r2SCAN run on BeCuGaSe3 [Cm] (remark: signs depend on the cell's orientation) finished: piezoelectric strain coefficient (d11) = 0.5 pC/N, piezoelectric strain coefficient (d12) = -0.5 pC/N, piezoelectric strain coefficient (d13) = -0.4 pC/N, piezoelectric strain coefficient (d15) = 0.1 pC/N, piezoelectric strain coefficient (d24) = 3.4 pC/N, piezoelectric strain coefficient (d26) = -1.6 pC/N
HSE06 + spin-orbit coupling run on Mg6O8Sn [Fm-3m], n-type carriers finished: Seebeck coefficient at 600 K (doping 1e+18 per cm³) = -450 μV/K, Seebeck coefficient at 600 K (doping 1e+19 per cm³) = -257 μV/K, Seebeck coefficient at 600 K (doping 1e+20 per cm³) = -95 μV/K